DFT results

We ran RPBE ΔSCF on r²SCAN+rVV10 geometries on a surface Ru atom (bonded to 9 Ru, and to O of the adsorbate; level with the adsorbate-free surface's top heavy atom; one of 2 alike) beside intact adsorbed HCHO on bare Ru(0001) slab (coverage = 0.99/nm2) and found that its Ru 3d5/2 binding energy (referenced to the Fermi level, calibrated to one measured line) is 279.80 eV and its Ru 3d5/2 chemical shift referenced to the substrate's own Ru 3d5/2 line is -0.19 eV.